Simulation summary

At the PET-OMat-S (machine-learned potential) level, the (110) surface of TaTcIrAl [F-43m] (13.1 Å film) shows a surface energy σ of 2.56 J m-2.